| Formula | Case | Theory | Remark | Result |
|---|---|---|---|---|
| breakdown of surface-bound CHOH to adsorbed CH and OH fragments on (010)-oriented ScSi (Sc/Si surface termination, unit cell edges c < a < b) | - | harmonic transition-state theory on rev-vdW-DF2 | this method missed its lab check on barriers | log10(kf/s⁻¹) at 200 °C 12.2; log10(kf/s⁻¹) at 300 °C 12.4; log10(kf/s⁻¹) at 400 °C 12.5; log10(k_rev/s⁻¹) at 300 °C, per site at unit coverages -7.0 |
| rutile (TiO2) | titanium-site rhodium (RhTi), net magnetization 3 μB (q = +2), 2 μB (q = +1) | HSE | depends on the cell's size; the host itself traps this carrier about as well | (+1/+2) CTL above the VBM 0.43 eV; (+1/+2) CTL below the CBM 2.99 eV |